Task: estimate the HSE06 with spin-orbit coupling where it matters, at 300 K result for rhombohedral Si₂O₃Cl₂ (space group R3̄, #148) (carriers: electrons).
Answer: electron density-of-states effective mass (HSE06) 0.51 mₑ

Task: estimate the HSE06 with spin-orbit coupling where it matters, at 300 K result for monoclinic Mg₄CdO₅ (space group C2/m, #12).
Answer: electron density-of-states effective mass (HSE06) 0.34 mₑ

Task: estimate the HSE06 with spin-orbit coupling where it matters, at 300 K result for zircon-type yttrium orthoarsenate (space group I4₁/amd, #141).
Answer: electron density-of-states effective mass (HSE06) 0.47 mₑ

Task: estimate the HSE06 with spin-orbit coupling where it matters, at 300 K result for monoclinic Ga₄Al₂O₉ (space group C2/m, #12).
Answer: electron density-of-states effective mass (HSE06) 0.32 mₑ

Task: estimate the HSE06 with spin-orbit coupling where it matters, at 300 K result for monoclinic InGaO₃ (space group C2/m, #12).
Answer: electron density-of-states effective mass (HSE06) 0.26 mₑ

Q: What does HSE06 with spin-orbit coupling where it matters, at 300 K give for In4Hf3O12 (space group P-1) (carriers: electrons)?
A: The electron density-of-states effective mass (HSE06) is 0.35 mₑ.

Q: What does HSE06 with spin-orbit coupling where it matters, at 300 K give for orthorhombic BaGeSiO₅ (space group Pna2₁, #33) (carriers: electrons)?
A: The electron density-of-states effective mass (HSE06) is 0.48 mₑ.

Task: estimate the HSE06 with spin-orbit coupling where it matters, at 300 K result for hexagonal Sc₂Ga₄O₉ (space group P6₃/mcm, #193).
Answer: electron density-of-states effective mass (HSE06) 0.35 mₑ

Q: What does HSE06 with spin-orbit coupling where it matters, at 300 K give for trigonal Mg₂ZnO₃ (space group P3̄m1, #164)?
A: The electron density-of-states effective mass (HSE06) is 0.33 mₑ.

Task: estimate the HSE06 with spin-orbit coupling where it matters, at 300 K result for grossite (monocalcium dialuminate).
Answer: electron density-of-states effective mass (HSE06) 0.43 mₑ

Task: estimate the HSE06 with spin-orbit coupling where it matters, at 300 K result for orthorhombic ThTeS (space group Pnma, #62) (carriers: electrons).
Answer: electron density-of-states effective mass (HSE06) 0.74 mₑ

Q: What does HSE06 with spin-orbit coupling where it matters, at 300 K give for tetragonal Si₄P₂S₅ (space group P4₂/mcm, #132) (carriers: electrons)?
A: The electron density-of-states effective mass (HSE06) is 3.77 mₑ.

Q: What does HSE06 with spin-orbit coupling where it matters, at 300 K give for monoclinic In₂Hf₃O₉ (space group C2, #5) (carriers: electrons)?
A: The electron density-of-states effective mass (HSE06) is 0.45 mₑ.

Q: What does HSE06 with spin-orbit coupling where it matters, at 300 K give for orthorhombic SrSiO₂(OH)₂ (space group Fdd2, #43)?
A: The electron density-of-states effective mass (HSE06) is 0.44 mₑ.

Task: estimate the HSE06 with spin-orbit coupling where it matters, at 300 K result for clinopyroxene MgGeO3 (space group C2/c).
Answer: electron density-of-states effective mass (HSE06) 0.38 mₑ

Q: What does HSE06 with spin-orbit coupling where it matters, at 300 K give for strontium hexagallate magnetoplumbite?
A: The electron density-of-states effective mass (HSE06) is 0.29 mₑ.